Computed values

When Ag2MnO2(PO4) (C2/m) is calculated with r²SCAN+U, the O 2p orbital occupancy per atom is 5.0 and the centre of gravity of the occupied O 2p states with respect to the Fermi energy is -3.92 eV.